Compound & Symmetry & Theory & Net magnetic moment [μB/atom] \\
\hline
barium iridium phosphide (BaIrP) & P2_13, #198 & GGA-PBE & 0.00 \\
Cs-Rb-Pb compound Cs3RbPb4 & Cc, #9 & r²SCAN & 0.00 \\
V2(SO4)3 & R-3 & r²SCAN & 0.24 \\
potassium copper gold sulfide (KCuAu2S2) & C2/c, #15 & r²SCAN & 0.00 \\
sodium cobalt sulfide (NaCo4S4) & I4/m, #87 & r²SCAN & 0.00 \\
barium titanium fluoride (BaTiF6) & Fm-3m, #225 & HSE & 0.00 \\
technetium nitride (Tc2N) & P6_3/mmc, #194 & r²SCAN & 0.00 \\
silver titanium fluoride (Ag3Ti2F14) & P-1, #2 & r2SCAN+U & 0.00 \\
barium chromium oxide (Ba3Cr2O8) & C2, #5 & r²SCAN & 0.15 \\
strontium manganese phosphide (SrMnP2) & Amm2, #38 & r²SCAN & 0.00 \\
Fe1 Ge3 O8 & Pmmm, #47 & r2SCAN+U & 0.33 \\
calcium copper sulfide (Ca5Cu2S4) & R-3m, #166 & r²SCAN & 0.00 \\
Zn2TcO4 & Imma & r2SCANh & 0.00 \\
potassium tantalum fluoride (KTaF6) & P4_2/mcm, #132 & r2SCAN+rVV10 & 0.00 \\
cesium sodium oxide (CsNaO) & Cmcm, #63 & r²SCAN & 0.00 \\
Ba-Al compound BaAl2 & P4/nmm, #129 & GGA-PBE & 0.00 \\